DFT results

Si5Ge3Sn2 in R3m (+0.75% isotropic strain within the (0001) plane) was studied in PET-OMat-S (machine-learned potential), where its energy relative to the unstrained cell equals 1.187 meV/atom and its mean in-plane stress, positive in tension equals 1.026 GPa.

Ru2GeSi in P21 (+0.75% uniaxial strain along [010]) was studied in GGA-PBE, where its energy relative to the unstrained cell equals 0.379 meV/atom and its uniaxial stress, positive in tension equals 1.145 GPa.

Na3Ba3BiP2 in P-6 (+5.4% shear, axes [0001] and [11-20]) was studied in PET-MAD-S 1.6+D3(BJ) (machine-learned potential), where its energy relative to the unstrained cell equals 7.429 meV/atom and its shear stress equals 1.424 GPa.

Within SevenNet-0 (machine-learned potential), Si2GeSn in Cm (-1% isotropic strain within the (001) plane) is found to have an energy relative to the unstrained cell of 1.477 meV/atom and a mean in-plane stress, positive in tension of -0.975 GPa.

WCr2B3 in Amm2 (+2% (001) biaxial strain, out-of-plane dimension fixed) was studied in PET-OMat-S (machine-learned potential), where its energy relative to the unstrained cell equals 14.54 meV/atom and its mean in-plane stress, positive in tension equals 12.18 GPa.

Within non-SCC DFTB (tight binding), diamond (C) (-1% [001] uniaxial strain) is found to have an energy relative to the unstrained cell of 1.910 meV/atom and a uniaxial stress, positive in tension of -10.78 GPa.

Within SevenNet-0 (machine-learned potential), HfNbTi2O8 in Pmmm (+1% isotropic strain within the (001) plane) is found to have an energy relative to the unstrained cell of 3.242 meV/atom and a mean in-plane stress, positive in tension of 4.393 GPa.

Ba2SnTiO6 in P4/mmm (+2% [100] uniaxial strain) was studied in PET-OMat-S (machine-learned potential), where its energy relative to the unstrained cell equals 3.432 meV/atom and its uniaxial stress, positive in tension equals 3.865 GPa.

Within GGA-PBE, cubic ScN (-1.5% isotropic strain within the (001) plane) is found to have an energy relative to the unstrained cell of 7.439 meV/atom and a mean in-plane stress, positive in tension of -7.123 GPa.

zincite (ZnO) (-0.75% isotropic strain within the (0001) plane) was studied in PBE+D3(BJ), where its energy relative to the unstrained cell equals 1.060 meV/atom and its mean in-plane stress, positive in tension equals -1.596 GPa.

Within SevenNet-l3i5 (machine-learned potential), Sr3Ti2SnO9 in P4/mmm (+4.5% isotropic strain within the (001) plane) is found to have an energy relative to the unstrained cell of 47.51 meV/atom and a mean in-plane stress, positive in tension of 12.27 GPa.

GaScAl2O6 in R3 (+1% biaxial strain in the (0001) plane) was studied in GGA-PBEsol, where its energy relative to the unstrained cell equals 2.637 meV/atom and its mean in-plane stress, positive in tension equals 4.756 GPa.

CdHg5S6 in Pm (-2.25% biaxial strain in the (001) plane) was studied in PBE0 (remark: doubtful: it includes the strain energy of another functional's geometry), where its energy relative to the unstrained cell equals 0.785 meV/atom.

Within GFN1-xTB (tight binding), BN in P-6m2 (+3% isotropic strain within the (0001) plane) is found to have an energy relative to the unstrained cell of 51.19 meV/atom and a mean in-plane stress, positive in tension of 27.65 GPa.

Ti5Nb in Pmm2 (-3% (001) biaxial strain, out-of-plane dimension fixed) was studied in GGA-PBEsol (remark: doubtful), where its energy relative to the unstrained cell equals 34.34 meV/atom.

Sr2CuO4 in I4/mmm (+3% [001] uniaxial strain) was studied in vdW-DF, where its energy relative to the unstrained cell equals 5.267 meV/atom and its uniaxial stress, positive in tension equals 3.701 GPa.